1. a single Mn adatom on Rh(100): RPBE (remark: the same calculation in r2SCAN+rVV10 missed its lab check on metal adatoms) adatom binding energy relative to the free atom (negative = bound) -3.497 eV
2. Ta/Ru(0001) (single adatom, 3% biaxial compression): DFT (PBEsol) (remark: the same calculation in r2SCAN+rVV10 missed its lab check on metal adatoms) adatom binding energy relative to the free atom (negative = bound) -8.349 eV